Computed values

We ran DFT (r2SCAN) on B5As4P in I-4m2 (temperature: 300) and found that its four-phonon scattering fraction for heat-carrying modes at 300 K from the Boltzmann transport equation with r2SCAN is 9.7 % and its phonon MFP at 50% of cumulative κL at 300 K from the Boltzmann transport equation with r2SCAN is 581.1 nm.

We ran DFT (r2SCAN) on ThMnSbN in P4/nmm (temperature: 300) and found that its four-phonon scattering fraction for heat-carrying modes at 300 K from the Boltzmann transport equation with r2SCAN is 8.0 % and its phonon MFP at 50% of cumulative κL at 300 K from the Boltzmann transport equation with r2SCAN is 31.6 nm.

When MgNiO₂ in R3̄m (temperature: 300) is calculated with DFT (r2SCAN), the four-phonon scattering fraction for heat-carrying modes at 300 K from the Boltzmann transport equation with r2SCAN is 6.0 %, the phonon MFP at 50% of cumulative κL at 300 K from the Boltzmann transport equation with r2SCAN is 34.8 nm and the lattice heat conductivity over linear thermal expansivity (λ_lat/α) at 300 K with the r2SCAN functional is 2.36 MW/m.

We ran DFT (r2SCAN) on Gd₃Mg₂AlSi₂O₁₂ in I4₁/acd (temperature: 300) and found that its four-phonon scattering fraction for heat-carrying modes at 300 K from the Boltzmann transport equation with r2SCAN is 3.4 % and its phonon MFP at 50% of cumulative κL at 300 K from the Boltzmann transport equation with r2SCAN is 93.3 nm.

When Tl2In2Ga2Te9 in P-4 (temperature: 300) is calculated with r2SCAN+rVV10, the four-phonon scattering fraction for heat-carrying modes at 300 K from the Boltzmann transport equation with r2SCAN is 27.7 % and the phonon MFP at 50% of cumulative κL at 300 K from the Boltzmann transport equation with r2SCAN is 3.9 nm.

When CaCuPt₂O₆ in Cmmm (temperature: 300) is calculated with DFT (r2SCAN), the four-phonon scattering fraction for heat-carrying modes at 300 K from the Boltzmann transport equation with r2SCAN is 6.5 % and the phonon MFP at 50% of cumulative κL at 300 K from the Boltzmann transport equation with r2SCAN is 127.6 nm.

When Mg₂Ta₂V₂O₉ in P3̄c1 (temperature: 300) is calculated with DFT (r2SCAN), the four-phonon scattering fraction for heat-carrying modes at 300 K from the Boltzmann transport equation with r2SCAN is 3.7 % and the phonon MFP at 50% of cumulative κL at 300 K from the Boltzmann transport equation with r2SCAN is 67.5 nm.

We ran DFT (r2SCAN) on Ce₂Ta₃Nb₃S₁₂ in P6̄2m (temperature: 300) and found that its four-phonon scattering fraction for heat-carrying modes at 300 K from the Boltzmann transport equation with r2SCAN is 5.8 % and its phonon MFP at 50% of cumulative κL at 300 K from the Boltzmann transport equation with r2SCAN is 62.5 nm.

When CrGeS₃ in R3̄ (temperature: 300) is calculated with r2SCAN+rVV10, the four-phonon scattering fraction for heat-carrying modes at 300 K from the Boltzmann transport equation with r2SCAN is 3.6 % and the phonon MFP at 50% of cumulative κL at 300 K from the Boltzmann transport equation with r2SCAN is 151.8 nm.

We ran r2SCAN+rVV10 on Pt₂SnSb₂Te in P2₁ (temperature: 300) and found that its four-phonon scattering fraction for heat-carrying modes at 300 K from the Boltzmann transport equation with r2SCAN is 3.5 % and its phonon MFP at 50% of cumulative κL at 300 K from the Boltzmann transport equation with r2SCAN is 118.7 nm.

When RuOs2GaAlSi3 in P-1 (temperature: 300) is calculated with DFT (r2SCAN), the four-phonon scattering fraction for heat-carrying modes at 300 K from the Boltzmann transport equation with r2SCAN is 5.5 % and the phonon MFP at 50% of cumulative κL at 300 K from the Boltzmann transport equation with r2SCAN is 72.0 nm.

We ran r2SCAN+rVV10 on LiCrO₂ in Pnma (temperature: 300, grain: 20) and found that its four-phonon scattering fraction for heat-carrying modes at 300 K from the Boltzmann transport equation with r2SCAN is 7.5 % and its phonon MFP at 50% of cumulative κL at 300 K from the Boltzmann transport equation with r2SCAN is 28.1 nm.

We ran DFT (r2SCAN) on CaEuB₁₂O₈N₈ in C2 (temperature: 300) and found that its four-phonon scattering fraction for heat-carrying modes at 300 K from the Boltzmann transport equation with r2SCAN is 14.4 % and its phonon MFP at 50% of cumulative κL at 300 K from the Boltzmann transport equation with r2SCAN is 10.2 nm.

When Pb₃BiNiNb₃O₁₃ in Cc (temperature: 300) is calculated with DFT (r2SCAN), the four-phonon scattering fraction for heat-carrying modes at 300 K from the Boltzmann transport equation with r2SCAN is 21.0 % and the phonon MFP at 50% of cumulative κL at 300 K from the Boltzmann transport equation with r2SCAN is 0.7 nm.

When Ta₂CS₂ in P3m1 (temperature: 300) is calculated with r2SCAN+rVV10, the four-phonon scattering fraction for heat-carrying modes at 300 K from the Boltzmann transport equation with r2SCAN is 3.5 % and the phonon MFP at 50% of cumulative κL at 300 K from the Boltzmann transport equation with r2SCAN is 152.9 nm.

We ran DFT (r2SCAN) on cubic Ca₃N₂ and found that its four-phonon scattering fraction for heat-carrying modes at 300 K from the Boltzmann transport equation with r2SCAN is 2.5 %.

We ran DFT (r2SCAN) on Tl₂MgNiAl₁₀F₃₆ in P1̄ (temperature: 300) and found that its four-phonon scattering fraction for heat-carrying modes at 300 K from the Boltzmann transport equation with r2SCAN is 9.8 % and its phonon MFP at 50% of cumulative κL at 300 K from the Boltzmann transport equation with r2SCAN is 2.7 nm.

When Ta₂V₄O₉ in P3̄c1 (temperature: 300) is calculated with DFT (r2SCAN), the four-phonon scattering fraction for heat-carrying modes at 300 K from the Boltzmann transport equation with r2SCAN is 2.6 % and the phonon MFP at 50% of cumulative κL at 300 K from the Boltzmann transport equation with r2SCAN is 102.4 nm.

When ZnThN2 in R-3m (temperature: 300) is calculated with DFT (r2SCAN), the four-phonon scattering fraction for heat-carrying modes at 300 K from the Boltzmann transport equation with r2SCAN is 8.1 % and the phonon MFP at 50% of cumulative κL at 300 K from the Boltzmann transport equation with r2SCAN is 152.5 nm.

When MnGeP2 in I-42d (temperature: 300) is calculated with DFT (r2SCAN), the four-phonon scattering fraction for heat-carrying modes at 300 K from the Boltzmann transport equation with r2SCAN is 8.9 %, the phonon MFP at 50% of cumulative κL at 300 K from the Boltzmann transport equation with r2SCAN is 127.9 nm and the lattice thermal conductivity enhancement on isotopic purification at 300 K (r2SCAN) is 2.3 %.

We ran DFT (r2SCAN) on pyrite-type NiSe2 in Pa-3 (temperature: 300) and found that its four-phonon scattering fraction for heat-carrying modes at 300 K from the Boltzmann transport equation with r2SCAN is 11.4 % and its phonon MFP at 50% of cumulative κL at 300 K from the Boltzmann transport equation with r2SCAN is 22.0 nm.

When Ag₂V₂Te₃ in P6₃/mmc (temperature: 300) is calculated with DFT (r2SCAN), the four-phonon scattering fraction for heat-carrying modes at 300 K from the Boltzmann transport equation with r2SCAN is 13.2 % and the phonon MFP at 50% of cumulative κL at 300 K from the Boltzmann transport equation with r2SCAN is 18.1 nm.

We ran DFT (r2SCAN) on NiZr(BO₃)₂ in R3̄ (temperature: 300) and found that its four-phonon scattering fraction for heat-carrying modes at 300 K from the Boltzmann transport equation with r2SCAN is 3.4 %, its phonon MFP at 50% of cumulative κL at 300 K from the Boltzmann transport equation with r2SCAN is 38.1 nm and its lattice heat conductivity over linear thermal expansivity (λ_lat/α) at 300 K with the r2SCAN functional is 1.59 MW/m.

We ran DFT (r2SCAN) on BaGeO₃ in P6₃cm (temperature: 300) and found that its four-phonon scattering fraction for heat-carrying modes at 300 K from the Boltzmann transport equation with r2SCAN is 8.2 % and its phonon MFP at 50% of cumulative κL at 300 K from the Boltzmann transport equation with r2SCAN is 15.9 nm.